{"formula": "CdInAlTe4", "sg": "I-4", "xc": "DFT-HSE06", "lowest q = 0 optical phonon frequency ν_opt (minus sign if imaginary) [cm^-1]": 50.08}
{"formula": "LaYSi2", "sg": "#26", "xc": "MACE-MPA-0 (machine-learned potential)", "lowest q = 0 optical phonon frequency ν_opt (minus sign if imaginary) [cm^-1]": 84.51}